diamond (carbon), Rh_C, charge state -1 by r2SCAN (remark: such values missed their lab check; the ground state's spin is unsure; one k-point can split like atoms by about 0.3 eV) → average initial-state C 1s core-level shift (CLS, binding-energy scale) from pristine bulk for 2 atoms in the shell 2.6 Å from the defect center, higher in value of the shell's 2 environments -0.75 eV, initial-state ΔEB(C 1s), defective minus perfect crystal, for a single atom 2.7 Å from the defect centre (lower signed value of 2 site types there) -1.11 eV, average initial-state C 1s core-level shift (CLS, binding-energy scale) from pristine bulk for 3 atoms in the shell 2.7 Å from the defect center, higher in value of the shell's 2 environments -0.88 eV, initial-state C 1s BE shift vs. pristine bulk (one atom, 3.9 Å from defect center) -1.05 eV, initial-state C 1s BE shift vs. pristine bulk (one atom, 4.0 Å from defect center) -0.95 eV
4H-carborundum (P63mc), Al_Si-C_i, 4H polytype, +3 charge state, Si site with 4 C neighbors at 1.88–1.89 Å by r2SCAN (remark: such values missed their lab check) → initial-state C 1s BE shift vs. pristine bulk (one atom, 1.0 Å from defect center) 4.99 eV, initial-state C 1s BE shift vs. pristine bulk (one atom, 1.4 Å from defect center) 3.27 eV, initial-state C 1s BE shift vs. pristine bulk (one atom, 2.0 Å from defect center) 3.30 eV, initial-state C 1s BE shift vs. the perfect crystal (avg. of 2 atoms, 2.2 Å from defect center) 0.53 eV, initial-state C 1s BE shift vs. pristine bulk (one atom, 3.0 Å from defect center) 2.19 eV, initial-state C 1s BE shift vs. the perfect crystal (avg. of 2 atoms, 3.5 Å from defect center) 1.10 eV